{"formula": "2H-molybdenum diselenide", "case": "Ga-for-Mo substitution", "xc": "DD-RSH-CAM", "distance from the Ga atom to its nearest neighbour, Se (charge 0) [Å]": 2.54, "displacement of the Ga atom from the lattice site (charge 0) [Å]": 0.08, "distance from the Ga atom to its nearest neighbour, Se (charge -1) [Å]": 2.55, "displacement of the Ga atom from the lattice site (charge -1) [Å]": 0.06, "distance from the Ga atom to its nearest neighbour, Se (charge -2) [Å]": 2.52, "displacement of the Ga atom from the lattice site (charge -2) [Å]": 0.09}
{"formula": "wurtzite cadmium selenide", "case": "Ga-for-Cd substitution", "xc": "r²SCAN+rVV10", "distance from the Ga atom to its nearest neighbour, Se (charge +1) [Å]": 2.44, "displacement of the Ga atom from the lattice site (charge +1) [Å]": 0.01}
{"formula": "As2Se3", "sg": "C2/m", "case": "Ga on As's site, on the 4i site with 6 Se neighbours at a mean 2.68 Å", "xc": "r²SCAN+rVV10", "distance from the Ga atom to its nearest neighbour, Se (charge 0) [Å]": 2.50, "displacement of the Ga atom from the lattice site (charge 0) [Å]": 0.04, "distance from the Ga atom to its nearest neighbour, Se (charge -2) [Å]": 2.43, "displacement of the Ga atom from the lattice site (charge -2) [Å]": 0.60}